Simulation summary

TiTaRu2 (110) in #123, thickness t = 4.3 Å
functional: GGA-PBEsol
work function Φ: 4.40 eV

HgZn4Se3Te2 in #160
functional: HSE
calculated band-gap energy: 0.41 eV

HfZr4 in #187, neutral missing Hf atom, calculated in a cell of 40 atoms
functional: r²SCAN
density of states within about 0.4 eV of the Fermi energy: 0.984 states/eV per atom

Ge3SnSi2N8 in #6
functional: GGA-PBEsol
average distance d_avg from Si to the 4 nearest atoms: 1.772 Å
average distance d_avg from Sn to the 4 nearest atoms: 1.972 Å

CSi5 in #156
functional: LDA
density of states within about 0.4 eV of the Fermi energy: 0.136 states/eV per atom

Cs3La3Si2I4 in #9, Ba-for-La substitution (site 1 of 3), on 1 of 6 sublattice sites
functional: GGA-PBEsol
remark: doubtful
total magnetization of the cell: 0.000 μ_B
largest local spin magnetic moment μ_spin: 0.000 μ_B

L12-ordered AgAu3
functional: PW91
density of states within about 0.4 eV of the Fermi energy: 0.284 states/eV per atom

B4N3P (010) in #8, thickness t = 4.1 Å
functional: MS2
valence band maximum below the vacuum level: 6.26 eV

SnGeO4 in Cmmm, (100) surface, 9.7 Å film
functional: GGA-PBE
E_vac − E_CBM: 7.05 eV

Ag (elemental silver) in #225, substitutional Fe atom, on 1 of 27 sublattice sites
functional: GGA-PBE
remark: doubtful
ΔE_sub: 1.32 eV

zinc-blende FeN in F-43m, (110) surface, 9.0 Å film
functional: r²SCAN
remark: doubtful
work function Φ: 5.09 eV

Fe2CoNi in P4/mmm
functional: WC
calculated band-gap energy: 0.00 eV

trirutile-type magnesium tantalate (001), thickness t = 4.6 Å
functional: GGA-PBE
remark: doubtful: it includes the strain energy of another functional's geometry
surface formation energy: 2.51 J m-2

Sc2S2Se (100) in #119, thickness t = 9.4 Å
functional: r²SCAN
valence band maximum below the vacuum level: 5.70 eV

PtPdSi (10-10) in #189, thickness t = 16.8 Å
functional: GGA-PBE
density of states within about 0.2 eV of the Fermi energy: 0.255 states/eV per atom

MgCuAl2 (001) in #63, thickness t = 3.6 Å
functional: PW91
work function Φ: 4.11 eV